[r2SCAN on r2SCAN+rVV10 geometries] α-cristobalite SiO2(101) with 4.9 single silanols per nm², surface O atom (bonded to Si, and to Al of the adsorbate; 0.3 Å below the adsorbate-free surface's top heavy atom) beside the adsorbed product of the step O-AlEt2* → O-Al(CH2CH2)* + C2H6 (earlier: AlEt3 monomer binds at O-H and loses Et as C2H6), coverage 0.61 per nm² (remark: the product may have lower forms): atoms-in-molecules (AIM) charge on O in the ground state = -1.64 e, Bader atomic charge q(O) in the core-hole final state, hole charge counted = -0.90 e
[r2SCAN] bixbyite In2O3, (Mg_In + Mg_In) complex, charge 0, on the In site with 6 O at 2.13 to 2.23 Å, atom: O with 1 O at 1.52 Å, 1 Mg at 2.06 Å and 2 In at 2.38 to 2.39 Å, 2.1 Å from the defect: QTAIM atomic charge of O in the ground state = -0.76 e, defect-induced change in the Bader charge on oxygen = 0.53 e
[r2SCAN] monoclinic HfO2, (Sn_Hf + Sn_Hf) complex, in the q = -2 charge state: net Bader charge of one oxygen atom located 0.9 Å from the centre of the defect = -1.30 e, net Bader charge of one oxygen atom located 2.2 Å from the centre of the defect = -1.31 e, net Bader charge of one oxygen atom located 2.4 Å from the centre of the defect = -1.30 e, net Bader charge of one oxygen atom located 2.7 Å from the centre of the defect = -1.32 e, net Bader charge of one hafnium atom located 2.9 Å from the centre of the defect = 2.62 e, Bader charge of one O atom 3.1 Å from the defect center (lower value of the 2 types at that distance) = -1.35 e
[r2SCAN on r2SCAN+rVV10 geometries] ZrO2(-111) (monoclinic, hydroxylated, bridging OH at 4.5 nm⁻²), surface O atom (bonded to H and Zr, and to Ga of the adsorbate; accepting an H bond from O; 0.4 Å above the adsorbate-free surface's top heavy atom) beside intact adsorbed GaMe3, surface concentration Γ = 0.75 nm⁻² (remark: a bond of the surface opens): atoms-in-molecules (AIM) charge on O in the ground state = -1.32 e, Bader atomic charge q(O) in the core-hole final state, hole charge counted = -0.83 e